Calculations on HBr adsorbed on Si(100)-(2×1), with one Br on each dimer atom (coverage 0.85 per nm², intact) with r²SCAN+rVV10 yield a smallest interatomic distance between non-bonded adsorbate H and surface Br atoms of 2.99 Å and a largest change in Br-H bond length on adsorption of 0.005 Å.